Computed values

At the r2SCAN ΔSCF on r2SCAN+rVV10 geometries level, a surface Si atom (bonded to 3 N, and to F of the adsorbate; 0.2 Å below the adsorbate-free surface's top heavy atom; Si-N 1.68 to 1.77 Å, Si-adsorbate F 1.57 Å; one of 3 alike) beside reacted octafluorocyclobutane (split into C4F5 (on N and Si) and 3 × F (on Si)) on pristine (0001) facet of β-phase Si3N4 (adsorbed at a surface density of 0.67 × 10¹⁴ per cm²) (remark: its lab check passed, but had no case like this; the surface is metastable, as it has a lower form; other products may be lower) shows a core-level Si 2p3/2 binding energy (from the vacuum level of the adsorbate-free surface, calibrated to one measured line) of 106.89 eV, a core-level Si 2p3/2 binding-energy shift (relative to the substrate's own line) of 0.08 eV, an initial-state part of the Si 2p3/2 shift (relative to the substrate's own line) of 0.38 eV and a final-state (screening) part of the Si 2p3/2 shift (relative to the substrate's own line) of -0.30 eV.